Simulation summary

Formula & Symmetry & Theory & Strong-absorption onset (α = 10 μm⁻¹) [eV] & Optical reflectivity at a wavelength of 589 nm [%] & RI at 589 nm & RI at 193 nm \\
\hline
Zn$_8$SeTe$_7$ & Pmm2, no. 25 & HSE06 & 3.232 & 24.38 & 2.951 & 1.639 \\